| crystal | system | method | Ti-O Wiberg bond order (bond to the leaving group) | intrinsic atomic orbital charge on the central Ti [e] | intrinsic atomic orbital charge on the leaving O [e] |
|---|---|---|---|---|---|
| first intermediate on the reaction profile for Ti-O bond breaking in water with H3PO4 as the etchant (TiO2 represented by the Ti(OH)3-OTi(OH)3 cluster) | no further explicit waters, etchant at 1 mol/L, a path on which the metal first binds the new group; at this point: with the bond whole and a new group other than water on the metal | ωB97M-V/SMD//B3LYP-D4 | 1.07 | 1.54 | -0.72 |